Simulation summary

formula & space group & system & method & remark & result & experiment \\
\hline
monoclinic CaVAsO$_{6}$ & Cm, monoclinic & (001)-plane biaxial strain: +1%, cell clamped out of plane & r2SCAN & - & nearest-neighbor distance averaged over all atoms 1.767 Å; d$_{min}$(O–first shell) 1.625 Å; distance from oxygen to the furthest atom in its first coordination sphere 1.967 Å & - \\
Zr$_{2}$CSn MAX phase & - & - & PBEsol & - & unit-cell edge length a 3.338 Å; c-axis length 14.58 Å; mass density 7.393 g/cm^3; nearest-neighbor distance averaged over all atoms 2.490 Å & a = 3.36, c = 14.6 Å, density = 7.16 g/cm³ (211 MAX phase, theoretical density from lattice parameters) \\
2H-MoTe$_{2}$ & P6$_{3}$/mmc, hexagonal & pressurized to 1.5 GPa & r2SCAN+rVV10 & - & lowest zone-center optical phonon frequency (negative if imaginary) 28.76 1/cm & - \\
Sb$_{2}$Se$_{2}$Te & - & free-standing 2D crystal & PBEsol & - & calculated bandgap energy 0.68 eV & - \\
monoclinic Ta$_{2}$As$_{3}$ & C2/m, monoclinic & - & PBEsol & doubtful: the average over energy may be far from the value at the Fermi level itself, and can even change the other way & average DOS within approximately ±0.2 eV of the Fermi level 0.408 states/eV per atom & - \\
Li2SbTaO6 & R3 & - & MACE-MPA-0+D3(BJ) (machine-learned potential) & - & elastic stiffness coefficient c$_{44}$ 20.75 GPa; Poisson's ratio (Voigt–Reuss–Hill average) 0.294; longitudinal sound speed in the polycrystalline material 4.673 km s⁻¹; transverse elastic wave velocity in the polycrystal 2.523 km s⁻¹; Θ$_{D}$ (elastic) 374.9 K & - \\
rhombohedral RuNiSi$_{4}$ & R-3m, rhombohedral & pressurized to 6 GPa & PBEsol & - & mean atomic volume 13.5 A^3/atom & - \\
RbAgIn2Br8 & P-1 & - & r2SCAN & - & unit-cell edge length a 6.895 Å; cell parameter along the b axis 7.406 Å; c-axis length 7.632 Å; mass density 4.648 g/cm^3; nearest-neighbor distance averaged over all atoms 2.720 Å; d$_{min}$(In–first shell) 2.585 Å & - \\
cubic Rb3Bi & Fm-3m & -0.8% uniaxial strain along [110] & RPBE & - & average DOS within approximately ±0.2 eV of the Fermi level 0.047 states/eV per atom; E$_{strained}$ − E$_{unstrained}$ 0.078 meV per atom; uniaxial stress (tension positive) -0.090 GPa & - \\
tetragonal ordered Ga$_{0.5}$In$_{0.5}$N & P-4m2, tetragonal & pressurized to 1.5 GPa & MACE-MPA-0 (machine-learned potential) & - & mean atomic volume 13.6 A^3/atom & - \\
W2S3Se & Pmm2 & +2% uniaxial strain along [001] & r2SCAN+rVV10 & - & calculated direct gap E$_{g}$,dir 1.391 eV & - \\
monoclinic GaAl$_{3}$P$_{2}$As$_{2}$ & Pm, monoclinic & (001) in-plane biaxial strain of +1% & GFN1-xTB (tight binding) & - & mean atomic volume 22.1 A^3/atom & - \\
tetragonal Ba$_{2}$TiSnO$_{6}$ & P4/mmm, tetragonal & (100) in-plane biaxial strain of -1% & PBEsol & - & mean atomic volume 13.1 A^3/atom & - \\
tetragonal VO$_{2}$ & I4$_{1}$/amd, tetragonal & - & r2SCAN & - & average DOS within approximately ±0.2 eV of the Fermi level 0.548 states/eV per atom; spin polarization ratio near the Fermi energy 100 %; largest atomic spin magnetic moment 1.132 μB & - \\
rhombohedral SbAlSe$_{2}$Te & R3m, rhombohedral & cell parameters taken from SbScSe$_{2}$Te & PBE+D3(BJ) & - & bulk modulus 28 GPa & - \\
monoclinic Mn$_{2}$Ni$_{4}$ZnGe & C2/m, monoclinic & +1.2% strain applied along the [001] axis & PBEsol & - & distance from manganese to the furthest atom in its first coordination sphere 2.665 Å; ⟨ε$_{⊥}$⟩ -0.448 % & - \\
monoclinic MgYGaSnN$_{4}$ & Pm, monoclinic & - & PET-OMat-S (machine-learned potential) & - & mean atomic volume 14.6 A^3/atom & - \\
La2MnO4 & P42/ncm & - & PBE+U & - & largest atomic spin magnetic moment 4.510 μB & - \\
Bi4S3Te3 & C2/m & - & PET-MAD-S 1.6+D3(BJ) (machine-learned potential) & - & bulk modulus 29 GPa & - \\
rhombohedral PtPd & R-3m, rhombohedral & cell parameters taken from CoPd & PBE & - & average DOS within approximately ±0.2 eV of the Fermi level 1.586 states/eV per atom; mean magnitude of the group velocity on the Fermi surface 3.881 10⁵ m/s; polarization-averaged intraband plasma energy 8.572 eV; in-plane Drude plasma frequency 8.580 eV; Drude plasma energy ħω_p along the c axis 8.557 eV; orientationally averaged ρλ figure of merit 3.856 10⁻¹⁶ Ω m² & - \\
orthorhombic CdZn$_{3}$Se$_{3}$Te & Pmm2, orthorhombic & - & Stillinger-Weber (force field) & - & mean atomic volume 25.4 A^3/atom & - \\
alpha-SnO & - & - & PBEsol+D3 & - & average DOS within approximately ±0.2 eV of the Fermi level 0.041 states/eV per atom & - \\
trigonal Cu$_{3}$Se$_{2}$Te & P3m1, trigonal & (0001) in-plane biaxial strain of +3% & PET-OMat-S (machine-learned potential) & - & mean atomic volume 22.3 A^3/atom & - \\
tetragonal Li$_{2}$PbTiO$_{4}$ & I-4m2, tetragonal & - & PBEsol & doubtful: the gap is so narrow that the bands may be inverted & effective mass of electrons 0.79 m_0 & - \\